{"formula": "WO₃", "sg": "No. 14", "case": "strontium on the tungsten site (Sr_W)", "xc": "HSE06", "remark": "the host's gap is unsure", "(4+/2+) charge transition level above the VBM [eV]": 0.99, "(4+/2+) charge transition level below the CBM [eV]": 2.17, "(2+/0) charge transition level above the VBM [eV]": 1.42, "(2+/0) charge transition level below the CBM [eV]": 1.74, "(0/2-) charge transition level above the VBM [eV]": 1.69, "(0/2-) charge transition level below the CBM [eV]": 1.47}